Calculated properties

adsorbate-free Pt(111), recoil ejection of Pt from the surface, 7.781 eV of kinetic energy imparted along the outward normal to the outermost Pt, bound to the surface by 9 Pt–Pt bonds, 0.80 nm² supercell at 0 K, one MD run
functional: r2SCAN molecular dynamics
surface-normal KE of Pt (t = 21.26 fs): 7.18 eV
surface-normal KE of Pt (t = 38.55 fs): 6.31 eV
surface-normal KE of Pt (t = 61.22 fs): 4.93 eV
surface-normal KE of Pt (t = 82.81 fs): 3.65 eV
surface-normal KE of Pt (t = 114.23 fs): 2.22 eV
surface-normal KE of Pt (t = 150.23 fs): 1.33 eV